DFT results

[LDA on r2SCAN+rVV10 geometries] unsupported ultrathin film of alpha-phase Al₂O₃ (corundum, R-3c) consisting of 8 cation layers parallel to (01-12), p(2×2), bare surfaces, 1 La_Al per 97 Å² cell in the first subsurface cation layer, hkl on a = 4.8, b = 4.8, c = 13.0 Å (remark: not checked against measurements): solution energy (taking up hexagonal La2O3 and giving off corundum) = 2.706 eV per La, change in the vacuum level difference across the slab relative to the undoped slab (surface closer to the dopants minus surface farther away) = 0.15 eV
[HSE06 on r2SCAN+rVV10 geometries] a (001) superlattice of perovskite BaTiO3 and CaTiO3, 1 and 1 cation planes in turn, stress-free (remark: not checked against measurements): energy of formation from the perovskites, 0.5 BaTiO₃ + 0.5 CaTiO₃ = 132.8 meV per formula unit
[r2SCAN] TiAl (P4/mmm), free-standing 1.27 nm thick (110) film, indices of the four-atom cell, 9 atomic layers, both faces Al-terminated, 300 K, current along [1-10] (remark: not checked against measurements; a lower magnetic state may have been missed): width-normalised ballistic conductance for a chemical potential shift of -0.2 eV = 11.8 G₀/nm, width-normalised ballistic conductance for a chemical potential shift of -0.1 eV = 10.9 G₀/nm, width-normalised ballistic conductance for a chemical potential shift of +0.1 eV = 11.1 G₀/nm, width-normalised ballistic conductance for a chemical potential shift of +0.2 eV = 11.3 G₀/nm
[rev-vdW-DF2] Ru substituting for Al at the coincidence interface of NiAl(110) with two sheets of graphene, one solute atom per 1.04 nm², matched at 9:20 surface cells, rotated by 30°, graphene strained by 0.8% and -1.2% (remark: the same calculation in r2SCAN missed its lab check; an idealized interface, with no sites tried inside the graphene): change in Griffith work of interfacial separation per solute atom (Rice-Wang, negative if embrittling), solute on the NiAl fracture surface = 0.01 eV
[HSE06 on r2SCAN geometries] amorphous In-Zn mixed oxide with a molar In-to-Zn ratio of 1:2, Zn atom (bonded to 5 O; 3.82 Å from the defect) at an O vacancy (charge 0; the missing O was bonded to 2 In and 2 Zn; nearest metals In at 1.5 Å, Zn at 1.9 Å, Zn at 2.4 Å, In at 2.5 Å and Zn at 2.9 Å) (remark: such values missed their lab check; a learned potential made the glass; includes a lasting rearrangement of the glass): ⁶⁷Zn NQCC (C_Q) = 8.5 MHz
[LAK on r2SCAN geometries] amorphous multicomponent oxide with In, Ga and Zn cations in a mole ratio of 5:1:6, O atom (bonded to 1 In, 1 Ga and 1 Zn; to 2 In, 1 Ga and 1 Zn without the defect; 3.84 Å from the defect) at interstitial H (charge +1; as a hydroxyl; nearest metals In at 2.6 Å, Zn at 2.7 Å, In at 2.8 Å, In at 2.8 Å and Ga at 2.9 Å) (remark: such values missed their lab check; a learned potential made the glass): ¹⁷O quadrupole coupling C_Q (eQV_zz/h) = 3.67 MHz
[HSE06] an O vacancy near the interface of Al2O3 on In-terminated InAs(001), 1.8 Å into the amorphous Al2O3 from interface 2, the lower cation-terminated (001) face of InAs against Al2O3, at a site bonded to 3 Al (remark: one site in one model; the defect moves or rebonds away from this site): total spin magnetisation in charge state +2 = 0.00 Bohr magnetons, smallest Al-Al interatomic distance across the vacant site (charge state +2) = 2.58 angstrom
[dielectric-dependent range-separated hybrid r2SCAN] Nb on Te's site in free-standing monolayer 2H-MoTe2 (remark: such values missed their lab check): charge-state transition level (+/0) referenced to the VBM = 0.92 eV, charge-state transition level (+/0) under the CBM = 0.98 eV, (+1/0) charge transition level relative to the vacuum level = -4.48 eV, charge-state transition level (0/−) referenced to the VBM = 1.34 eV, charge-state transition level (0/−) under the CBM = 0.56 eV, (0/-1) charge transition level relative to the vacuum level = -4.06 eV